First-principles data

Crystal  Space group  Theory  Result
SrPbO2  P4/mmm  PBEsol  density 7.926 g/cc; mean distance to the closest neighbouring atom 2.567 angstrom; lattice parameter a 3.652 angstrom; lattice constant c 5.133 angstrom; average Pb-site bond length (6 nearest neighbors) 2.577 angstrom
Ba2PbSn3O9  P4/mmm  PBE  density 7.579 g/cc; lattice parameter a 4.156 angstrom